Computed values

crystal  symmetry  system  theory  remark  result
orthorhombic Sr4FeSbO8  Cmmm, orthorhombic  N substituting for O (NO) (next to 1 Fe), 1 in 16  r2SCAN  not the ground state  net spin moment of the cell 9 μB; largest spin moment on one atom 4.005 μB
trigonal Ga5Al3P3As5  P3m1, trigonal  Si substituting for Ga (SiGa) (site 1 of 5), 1 in 15  r2SCAN  doubtful  net spin moment of the cell 0.372 μB; largest spin moment on one atom 0.056 μB
hexagonal CePd2Al3  P6/mmm, hexagonal  Si substituting for Al (SiAl), 16.7% Si  PBEsol  doubtful  net spin moment of the cell 0.695 μB
trigonal RbCaVCl6  P312, trigonal  neutral native Ca interstitial (Ca_i), 27-atom cell  PBEsol  -  net spin moment of the cell 8 μB; largest spin moment on one atom 2.127 μB
trigonal Ba3In2WO9  P-3m1, trigonal  neutral antisite In on the Ba sublattice (InBa) (site 2 of 2), 45-atom cell  PBEsol  -  net spin moment of the cell 1 μB; largest spin moment on one atom 0.190 μB
rhombohedral Ir2CoPt  R3m, rhombohedral  neutral Co monovacancy (VCo), 36-atom cell  r2SCAN  doubtful  net spin moment of the cell 16.16 μB
rhombohedral Cu3NbS3Se  R3m, rhombohedral  Co substituting for Cu (CoCu), 1 in 12  TM  -  net spin moment of the cell 2 μB; largest spin moment on one atom 1.748 μB
CdCN2  R-3m  Mn substituting for Cd, 1 in 13  r2SCAN+rVV10  -  net spin moment of the cell 5 μB; largest spin moment on one atom 4.387 μB
Ba2HfMoO6  Fm-3m  Cs substituting for Ba, 1 in 8  HSE06  -  net spin moment of the cell 7 μB; largest spin moment on one atom 1.431 μB
SnGe2SiSe8  P2  In substituting for Ge (site 2 of 2), 1 in 8  DD-r2SCANH  -  net spin moment of the cell 1 μB; largest spin moment on one atom 0.085 μB
beta-cristobalite SiO2  I-42d, tetragonal  vanadium substituting for Si, 1 in 16  PBEsol  -  net spin moment of the cell 1 μB; largest spin moment on one atom 0.766 μB
In7GaTe3Se5  P3m1  P substituting for Se (site 2 of 5), 1 in 15  HSE06+D3(BJ)  doubtful  net spin moment of the cell 0.500 μB; largest spin moment on one atom 0.129 μB
W2Mo2STe7  P3m1  Sn substituting for W (next to 6 Te), 1 in 6  HISS  doubtful  net spin moment of the cell 0.222 μB; largest spin moment on one atom 0.418 μB
monoclinic Mg3Cd2Zn3O8  Pm, monoclinic  neutral Cd monovacancy (VCd) (site 2 of 2), 32-atom cell  PBEsol  -  net spin moment of the cell 2 μB; largest spin moment on one atom 0.435 μB
tetragonal Mg2SiO4  I41/amd, tetragonal  As substituting for Mg (AsMg), 1 in 8  PBEsol  -  net spin moment of the cell 0.998 μB; largest spin moment on one atom 0.307 μB
orthorhombic SrCO3  Ama2, orthorhombic  B substituting for C (BC), 1 in 6  mBJ  -  net spin moment of the cell 1 μB; largest spin moment on one atom 0.450 μB
triclinic K2Cu3Ge5O14  P-1, triclinic  neutral O monovacancy (VO) (site 6 of 7), 48-atom cell  r2SCAN+D3(BJ)  -  net spin moment of the cell 6 μB; largest spin moment on one atom 0.692 μB
Li2H4O2BrI  Pmm2  N substituting for O (site 1 of 2), 1 in 8  PBEsol  -  net spin moment of the cell 1 μB
cubic K2NiPbN6O12  Fm-3, cubic  C substituting for N (CN), 1 in 12  LDA  -  net spin moment of the cell 3 μB; largest spin moment on one atom 1.287 μB
huntite-type TbAl3B4O12  -  Cl substituting for O (ClO) (site 1 of 3), 1 in 24  PBEsol  -  net spin moment of the cell 11 μB; largest spin moment on one atom 5.393 μB
TiS2I2  -  vanadium substituting for Ti in a sheet, 1 in 8  r2SCAN  -  net spin moment of the cell 1 μB; largest spin moment on one atom 1.226 μB
MgH2OCl2  Pnma  Se substituting for Cl (4-fold site), 6.25% Se  v2-sregTM  -  net spin moment of the cell 1.025 μB; largest spin moment on one atom 0.517 μB
BaCoTaO5  C2/c  neutral H interstitial, 32-atom cell  r2SCAN+rVV10  -  net spin moment of the cell 15 μB; largest spin moment on one atom 2.854 μB
trigonal TlMnAlF6  P312, trigonal  S substituting for F (SF), 1 in 18  r2SCAN  -  net spin moment of the cell 14 μB; largest spin moment on one atom 4.427 μB